DFT results

We ran PBEsol on the (11-20) surface of PbCdSeTe (R3m) (4.2 Å film) and found that its E_vac − E_CBM is 3.5 eV.
We ran HSE06@PBE on the SnHfO4(010) surface (P2_1/m, no. 11) (5.2 Å film) and found that its E_vac − E_CBM is 3.8 eV.
We ran LAK on the ordered Sn0.5Ge0.5O2(010) surface (Cmmm, no. 65) (6.6 Å film) and found that its E_vac − E_CBM is 6.1 eV.
When the ZnCdMgO3(11-20) surface (P3m1, no. 156) (4.7 Å film) is calculated with r2SCAN, the E_vac − E_CBM is 4.1 eV.